DFT results

## AlGaCo4La2 (P-3m1)
r2SCAN meta-GGA results
reflectance (450 nm): 45 %
reflectance (550 nm): 53 %
reflectance (633 nm): 61 %
reflectance (650 nm): 61 %

## Ni2HoSi2 (I4/mmm)
r2SCAN meta-GGA results
reflectance (450 nm): 38 %
reflectance (550 nm): 40 %
reflectance (633 nm): 49 %
reflectance (650 nm): 51 %

## In3Rh4Nb (I4/mmm)
r2SCAN meta-GGA results
reflectance (450 nm): 57 %
reflectance (550 nm): 58 %
reflectance (633 nm): 56 %
reflectance (650 nm): 56 %

## InBiS2 (C2/m)
r²SCAN+rVV10 results
reflectance (450 nm): 38 %
reflectance (550 nm): 36 %
reflectance (633 nm): 34 %
reflectance (650 nm): 34 %

## BiSc2Sb (P63/mmc)
r²SCAN+rVV10 results
reflectance (450 nm): 48 %
reflectance (550 nm): 48 %
reflectance (633 nm): 44 %
reflectance (650 nm): 44 %

## CrMoV2 (P4/mmm)
r2SCAN meta-GGA results
reflectance (450 nm): 60 %
reflectance (550 nm): 62 %
reflectance (633 nm): 59 %
reflectance (650 nm): 59 %

## Bi3As (Pmm2)
r²SCAN+rVV10 results
reflectance (450 nm): 75 %
reflectance (550 nm): 76 %
reflectance (633 nm): 73 %
reflectance (650 nm): 72 %

## In3Au4Sb3 (P3m1)
r2SCAN meta-GGA results
reflectance (450 nm): 68 %
reflectance (550 nm): 69 %
reflectance (633 nm): 72 %
reflectance (650 nm): 71 %